Simulation summary

AlH₂F on Mo(110) by RPBE//rev-vdW-DF2 (remark: the same calculation in rev-vdW-DF2 missed its lab check on binding energies; some starts fell apart, so it may be short-lived) → harmonic-oscillator adsorption free energy at 10 Pa, 200 °C -1.32 eV, harmonic-oscillator adsorption free energy at 10 Pa, 300 °C -1.07 eV, harmonic-oscillator adsorption free energy at 10 Pa, 400 °C -0.82 eV
TiI₃ on the Si-terminated (021) facet of TiSi₂ in the C49 structure (axis convention a < c < b) by rev-vdW-DF2 (remark: this method missed its lab check on binding energies) → harmonic-oscillator adsorption free energy at 10 Pa, 200 °C -1.62 eV, harmonic-oscillator adsorption free energy at 10 Pa, 300 °C -1.33 eV, harmonic-oscillator adsorption free energy at 10 Pa, 400 °C -1.04 eV
C₂H₂ on Ru(101̄1) by rev-vdW-DF2 (remark: this method missed its lab check on binding energies) → harmonic-oscillator adsorption free energy at 10 Pa, 200 °C -2.19 eV, harmonic-oscillator adsorption free energy at 10 Pa, 300 °C -1.94 eV, harmonic-oscillator adsorption free energy at 10 Pa, 400 °C -1.68 eV
cyclo[CH₂CH₂CH₂CHCH] adsorbed on the Si-terminated (011) surface of MnP-type RhSi (b < a < c) by r2SCAN+rVV10//rev-vdW-DF2 (remark: the same calculation in rev-vdW-DF2 missed its lab check on binding energies) → harmonic-oscillator adsorption free energy at 10 Pa, 200 °C 0.17 eV, harmonic-oscillator adsorption free energy at 10 Pa, 300 °C 0.45 eV, harmonic-oscillator adsorption free energy at 10 Pa, 400 °C 0.73 eV
MoOCl₃ on tetragonal MoSi₂(112) with Si termination by r2SCAN+rVV10//rev-vdW-DF2 (remark: the same calculation in rev-vdW-DF2 missed its lab check on binding energies; some starts fell apart, so it may be short-lived) → harmonic-oscillator adsorption free energy at 10 Pa, 200 °C -1.84 eV, harmonic-oscillator adsorption free energy at 10 Pa, 300 °C -1.53 eV, harmonic-oscillator adsorption free energy at 10 Pa, 400 °C -1.22 eV
surface-bound SiHCl₃ on IrSi (011) in the b < a < c axis setting, Si-terminated by optB88-vdW//rev-vdW-DF2 (remark: the same calculation in rev-vdW-DF2 missed its lab check on binding energies) → harmonic-oscillator adsorption free energy at 10 Pa, 200 °C 0.63 eV, harmonic-oscillator adsorption free energy at 10 Pa, 300 °C 0.86 eV, harmonic-oscillator adsorption free energy at 10 Pa, 400 °C 1.10 eV
HF adsorbed on the (110) facet of Al₃Ta with Al as the terminating layer by optB88-vdW//rev-vdW-DF2 (remark: the same calculation in rev-vdW-DF2 missed its lab check on binding energies) → harmonic-oscillator adsorption free energy at 10 Pa, 200 °C 0.61 eV, harmonic-oscillator adsorption free energy at 10 Pa, 300 °C 0.79 eV, harmonic-oscillator adsorption free energy at 10 Pa, 400 °C 0.97 eV
Al(dmap)Cl2 adsorbed on Al-terminated θ-CuAl2(001), dmap: 1-dimethylamino-2-propoxide by rev-vdW-DF2 (remark: this method missed its lab check on binding energies) → harmonic-oscillator adsorption free energy at 10 Pa, 200 °C -0.44 eV, harmonic-oscillator adsorption free energy at 10 Pa, 300 °C -0.16 eV, harmonic-oscillator adsorption free energy at 10 Pa, 400 °C 0.12 eV
Al(CH₃)₂Cl on Rh(211) by RPBE//rev-vdW-DF2 (remark: the same calculation in rev-vdW-DF2 missed its lab check on binding energies; some starts fell apart, so it may be short-lived) → harmonic-oscillator adsorption free energy at 10 Pa, 200 °C -0.07 eV, harmonic-oscillator adsorption free energy at 10 Pa, 300 °C 0.19 eV, harmonic-oscillator adsorption free energy at 10 Pa, 400 °C 0.45 eV
SiHI₃ adsorbed on the (110) facet of Mo₅Si₃ with Si as the terminating layer by rev-vdW-DF2 (remark: this method missed its lab check on binding energies) → harmonic-oscillator adsorption free energy at 10 Pa, 200 °C 0.46 eV, harmonic-oscillator adsorption free energy at 10 Pa, 300 °C 0.73 eV, harmonic-oscillator adsorption free energy at 10 Pa, 400 °C 0.99 eV
SiI₂ adsorbate on Ru/Si-terminated RuSi(110) in the CsCl structure by r2SCAN+rVV10//rev-vdW-DF2 (remark: the same calculation in rev-vdW-DF2 missed its lab check on binding energies; some starts fell apart, so it may be short-lived) → harmonic-oscillator adsorption free energy at 10 Pa, 200 °C -1.58 eV, harmonic-oscillator adsorption free energy at 10 Pa, 300 °C -1.32 eV, harmonic-oscillator adsorption free energy at 10 Pa, 400 °C -1.06 eV
Al(C2H5)2Br adsorbed on Al/Sc-terminated Al3Sc(111) by r2SCAN+rVV10//rev-vdW-DF2 (remark: the same calculation in rev-vdW-DF2 missed its lab check on binding energies; some starts fell apart, so it may be short-lived) → harmonic-oscillator adsorption free energy at 10 Pa, 200 °C -0.46 eV, harmonic-oscillator adsorption free energy at 10 Pa, 300 °C -0.19 eV, harmonic-oscillator adsorption free energy at 10 Pa, 400 °C 0.08 eV
NbI₃ adsorbed on the (101̄2) facet of NbSi₂ with Si as the terminating layer by r2SCAN+rVV10//rev-vdW-DF2 (remark: the same calculation in rev-vdW-DF2 missed its lab check on binding energies; the surface itself rearranges) → harmonic-oscillator adsorption free energy at 10 Pa, 200 °C -3.58 eV, harmonic-oscillator adsorption free energy at 10 Pa, 300 °C -3.27 eV, harmonic-oscillator adsorption free energy at 10 Pa, 400 °C -2.96 eV
SiI₃OC(CH₃)(CHC(CH₃)(O)) adsorbed on Si-terminated CoSi₂(111) by r2SCAN+rVV10//rev-vdW-DF2 (remark: the same calculation in rev-vdW-DF2 missed its lab check on binding energies; a lower, chelated state may have been missed) → harmonic-oscillator adsorption free energy at 10 Pa, 200 °C -0.13 eV, harmonic-oscillator adsorption free energy at 10 Pa, 300 °C 0.20 eV, harmonic-oscillator adsorption free energy at 10 Pa, 400 °C 0.54 eV
Al(Me-amd)(CH₃CH(CH₂)CH₃)2 on the mixed Al/Co termination of CoAl(110), Me-amd: N,N'-dimethylacetamidinate by rev-vdW-DF2 (remark: this method missed its lab check on binding energies; the program warned about an electronic state) → harmonic-oscillator adsorption free energy at 10 Pa, 200 °C -0.43 eV, harmonic-oscillator adsorption free energy at 10 Pa, 300 °C -0.07 eV, harmonic-oscillator adsorption free energy at 10 Pa, 400 °C 0.29 eV
CH2CCH2 adsorbed on Mo/N-terminated β-Mo2N(001) by rev-vdW-DF2 (remark: this method missed its lab check on binding energies) → harmonic-oscillator adsorption free energy at 10 Pa, 200 °C -1.66 eV, harmonic-oscillator adsorption free energy at 10 Pa, 300 °C -1.38 eV, harmonic-oscillator adsorption free energy at 10 Pa, 400 °C -1.11 eV